Computed values

H2S adsorbed on the bare (0001) facet of Co (coverage 1.19 per nm², intact) was studied in r2SCAN+rVV10 (remark: at best metastable, as a reacted form is lower in r2SCAN+rVV10), where its closest bonding distance of adsorbate S to surface Co equals 2.21 Å and its largest change in S-H bond length on adsorption equals 0.020 Å.
thiophene adsorbed on bare CoSi2(111), ending in a Si-Co-Si trilayer (coverage 0.91 per nm², intact) was studied in r2SCAN+rVV10, where its closest bonding distance of adsorbate S to surface Co equals 2.23 Å, its closest bonding distance of adsorbate C to surface Si equals 1.97 Å, its largest change in S-C bond length on adsorption equals 0.136 Å, its maximum change in C–C bond length upon adsorption equals 0.115 Å and its largest change in C-H bond length on adsorption equals 0.014 Å.